Calculated properties

hcp Ru asymmetric 64° GB (8 -9 1 12)/(3 2 -5 -18) with interstitial O, MLIP stability rank 47/159 (rank 1 most stable), solute coverage 0.8 atoms/nm²
functional: r²SCAN
remark: not checked against measurements
energy change on moving the solute from its most stable site in bulk Ru to this site (negative if bound): -1.57 eV

Mo((CH3)3CNH)(NH3) adsorbed on Mo/N-terminated β-Mo2N(001)
functional: rev-vdW-DF2
shortest bond from adsorbate Mo to surface Mo: 2.28 Å
shortest N-Mo distance (adsorbate N, surface Mo): 2.18 Å
d_max(C-C) within the adsorbate: 1.54 Å
longest Mo-N bond length in the adsorbate: 2.25 Å
d_C–N of the adsorbed species: 1.50 Å

AlF2(H2O)3–F in an aqueous environment, before the bond indicated by the dash is attacked
functional: ωB97M-V/SMD//B3LYP-D4
Wiberg bond index of the Al–F bond to the leaving group: 0.47
IAO net charge q(Al) of the central atom: 1.55 e
net atomic charge of the leaving F from IAO population analysis: -0.71 e
HOMO eigenvalue: -11.857 eV
energy of the lowest unoccupied molecular orbital (which may be diffuse): 0.502 eV

underdense amorphous InGaZnO4 of density 5.24 g/cm³, O atom (bonded to 1 In, 1 Ga and 2 Zn; 3.43 Å from the defect) at an O vacancy holding one H (charge -1; as H on metal; the missing O was bonded to 1 Ga and 2 Zn; nearest metals Zn at 1.3 Å, Zn at 1.6 Å, Ga at 1.7 Å, In at 3.1 Å and Zn at 3.5 Å)
functional: LAK on r2SCAN geometries
remark: such values missed their lab check; a learned potential made the glass; metals trap two of the electrons, and in HSE06 such forms are almost never as stable as charge +1
¹⁷O quadrupolar coupling constant C_Q: 2.37 MHz